Calculations on the potassium lanthanum actinium sulfide K2LaAcS4 (No. 10) with r2SCAN + spin-orbit coupling yield a r2SCAN-calculated gap including spin-orbit effects of 3.00 eV. Calculations on Y8GaGe3Te4 (No. 166) with r2SCAN+rVV10 yield an average Bader charge of Y of 1.71 e, an average Bader charge of Ga of -1.88 e, an average Bader charge of Ge of -2.07 e and an average Bader charge of Te of -1.39 e. With r2SCAN+rVV10, we obtain for SnGeSe3 (No. 162) a number of electrons in occupied 5s states per Sn atom of 1.7, an occupied Sn 5s band centre relative to EF of -6.43 eV, a number of electrons in occupied 5p states per Sn atom of 1.9, a number of electrons in occupied 4s states per Ge atom of 1.3, an occupied Ge 4s band centre relative to EF of -10.14 eV and a number of electrons in occupied 4p states per Ge atom of 2.4. Calculations on the titanium niobium germanide TiNb2Ge6 (No. 21) with DFT-r2SCAN yield a real part ε1 of the complex permittivity for 633 nm light of 15 and an absorptive part ε2 of the complex permittivity for 633 nm light of 34. Calculations on Ta2FeRh (P4/mmm) with DFT-r2SCAN yield a net magnetization of 0.046 T and a Fermi-level spin polarization of 9 %. Calculations on intermetallic TiNb14V (No. 123) with DFT-r2SCAN yield a bulk elastic modulus of 166 GPa. With r2SCAN+rVV10, we obtain for ordered Cs0.5Rb0.5AlI4 (No. 148) an Al–I nearest-neighbor distance of 2.54 Å, a Rb–I nearest-neighbor distance of 3.65 Å and a Cs–I nearest-neighbor distance of 4.02 Å. With DFT-r2SCAN, we obtain for Sr3Pd20P6 (Fm-3m) an unscreened plasma frequency of 2.64 eV, a √⟨v_F²⟩ of 3.56 ×10⁵ m/s and a bulk resistivity × electron mean free path of 27.3 ×10⁻¹⁶ Ω m². Calculations on intermetallic La6In5Al (No. 71) with DFT-r2SCAN yield a density of states at the Fermi energy of 0.39 per eV per atom. With r2SCAN + spin-orbit coupling, we obtain for the cesium bismuth bromide Cs2BiBr5 (No. 62) a valence-band spin splitting of 0.00 meV, a linear-in-k valence-band spin-splitting parameter of 0.00 eV Å, a magnitude of the conduction-band spin splitting of 0.00 meV and a spin-splitting coefficient α for conduction electrons of 0.00 eV Å. Calculations on the sodium cerium protactinium telluride Na3CePa2Te6 (No. 12) with r2SCAN+rVV10 yield a magnitude of the spin contribution to the cerium magnetic moment in the presence of SOC of 1.23 Bohr magnetons and a magnitude of the spin contribution to the protactinium magnetic moment in the presence of SOC of 1.29 Bohr magnetons. With r2SCAN+rVV10, we obtain for intermetallic LiYbBi (No. 62) a reflectance at 450 nm of 43 %, a reflectance at 550 nm of 39 %, a reflectance at 633 nm of 35 % and a reflectance at 650 nm of 34 %.